Calculated properties

Formula, Space group, Functional, Total magnetic moment per atom [μB/atom]
RhNi7, Fm-3m, HSE06, 0.95